First-principles data

r²SCAN+rVV10 run on unpassivated germanium (100) in the p(2×2) tilted-dimer structure, surface Ge atom (bonded to 3 Ge, and to C of the adsorbate; 0.5 Å below the adsorbate-free surface's top heavy atom; one of 2 alike) beside intact adsorbed thiophene, coverage 0.78 per nm² finished: d_min(Ge–Ge) = 2.46 Å, largest bonded Ge–Ge distance = 2.50 Å, Ge–C(ads) bond length = 2.06 Å